First-principles data

## Ni4BC (P4/mmm, No. 123), with the lattice vectors of Ag4BC
DFT-PBEsol results
remark: without LO-TO splitting
ω_max(Γ): 201 cm⁻¹

## Zr4InSiC2 (P-6m2, No. 187)
SevenNet-0 (machine-learned potential) results
formation enthalpy: -0.76 eV/atom

## Cs3RbTe2 (P-4m2), -0.75% biaxial strain in the (001) plane
DFT-r2SCAN results
strain energy per atom: 0.371 meV atom⁻¹
direction-averaged in-plane stress σip (positive for tension): -0.136 GPa

## Ru7Cu (Fm-3m, No. 225)
DFT-PBEsol results
remark: doubtful
density of states within about 0.2 eV of the Fermi energy: 1.346 states/eV per atom

## TaNb3Mo4 (Pmmm)
DFT-HSE06 results
remark: doubtful
density of states within about 0.2 eV of the Fermi energy: 0.514 states/eV per atom

## Mg2Zn3S3Se2 (R3m, No. 160)
DFT-PBEsol results
theoretical direct band gap: 1.535 eV

## CdHgZn2S4 (Cm, No. 8), uniaxially strained by +1.5% along [010], zero transverse strain
DFT-r2SCAN results
theoretical direct band gap: 1.373 eV

## WPd4 (I4/m)
DFT-r2SCAN results
mass density: 13.68 g/cm3
mean nearest-neighbor separation: 2.714 angstrom
lattice parameter along the a axis: 6.216 angstrom
length of lattice vector c: 3.831 angstrom
mean bond length between the W site and its 12 nearest neighbours: 2.743 angstrom